crystal; symmetry; system; method; median free path of the heat carriers [nm]; median heat-carrier speed [km s⁻¹]; median lifetime of heat-carrying phonons [ps]
In₂TiO₅; Pnma; evaluated at temperature T = 300 K; r²SCAN; 50; 3.3; 13
vacancy-ordered double perovskite Rb₂PdCl₆; -; evaluated at temperature T = 300 K; r2SCAN+rVV10; 12; 1.7; 6.3
BaNi(SeO₄)₂; R3̄; evaluated at temperature T = 300 K; r2SCAN+U; 14; 2.1; 4.9
LiGeBO₄; I4̄; evaluated at temperature T = 600 K; r²SCAN; 27; 3.8; 6.6
Li₉NS₃; Pm3̄m; evaluated at temperature T = 300 K; r²SCAN; 16; 4.4; 2.8
HfTi₃O₈; P1̄; evaluated at temperature T = 300 K; r²SCAN; 12; 3.3; 3.6
GaMoF6; R-3; at 600 K; r2SCAN+U; 14; 3.5; 3.9
Ga₄GeSb₂Te; I4̄2m; evaluated at temperature T = 300 K; r2SCAN+rVV10; 130; 2.0; 46